First-principles data

Crystal & Symmetry & System & Theory & Remark & Average Fermi velocity [10⁵ m/s] \\
\hline
MoZrN$_{2}$ & P$\bar{6}$m2 & +2% biaxial strain in the (10-10) plane & PBEsol & doubtful & 2.527 \\
SnSrCSe & R3m & at 2 GPa & PBE & - & 2.080 \\
CdSnS$_{2}$ & P4/mmm & - & LDA & doubtful & 6.777 \\
TlP & Pm-3m & - & PBEsol+SOC & doubtful & 9.219 \\